{"formula": "CrSiO3", "sg": "Pnma", "xc": "r2SCAN+U", "maximum altermagnetic splitting ΔE_max [eV]": 0.05, "mean altermagnetic band splitting [eV]": 0.007, "altermagnetic (AM) stabilisation energy ΔE = min(E_non-AM) − min(EAM) [meV per magnetic atom]": 2.1}
{"formula": "Cs3As7", "sg": "P21/m, No. 11", "case": "without spin polarization", "xc": "r2SCAN+rVV10", "formation energy per atom [eV per atom]": -0.46}
{"formula": "MnCuCa2O5", "sg": "Pmmm, No. 47", "xc": "r2SCAN+U", "formation energy per atom [eV per atom]": -2.27}
{"formula": "BiMn2Ba2As3", "sg": "Imm2, No. 44", "xc": "r2SCAN meta-GGA", "mean atomic volume [Å^3/atom]": 27.4}
{"formula": "RbBrCl2", "sg": "R-3m", "xc": "r2SCAN meta-GGA", "net spin moment [μB/atom]": 0.00}
{"formula": "MgSnO3", "sg": "R3c", "xc": "r2SCAN meta-GGA", "mean atomic volume [Å^3/atom]": 11.1}
{"formula": "Mg5B6O14", "sg": "P-1", "xc": "r2SCAN, quasi-harmonic to first order", "r2SCAN-calculated average linear thermal expansivity at room temperature [×10⁻⁶ K⁻¹]": 9.7, "average linear thermal expansion coefficient from 300 to 1000 K calculated with r2SCAN [×10⁻⁶ K⁻¹]": 11.7, "r2SCAN-calculated mean Grüneisen constant at room temperature": 1.14, "r2SCAN thermal pressure coefficient at room temperature [MPa/K]": 2.84}
{"formula": "MnTa3O6", "sg": "Immm", "xc": "DFT (PBE)", "computed energy gap [eV]": 0.00}